Simulation summary

Calculations on the band of the symmetric Si-Cl stretch of Cl bonded to Si (mixed with the torsion of OH bonded to Si; skeletal bend at Si bonded to two Cl and two O; one mode per cell) at the reacting site after the step O-H* + O-SiCl3* → (O)2SiCl2* + HCl (earlier: SiCl4 binds at O-H and loses Cl as HCl) on amorphous SiO2 with 4.1 OH per nm² (1.5 nm² cell) with r2SCAN+rVV10 (remark: one small patch, and a learned potential made the glass; the product may have lower forms; less sure, as it couples to atoms that were held) yield a share of the assigned vibration in the band of 31 %.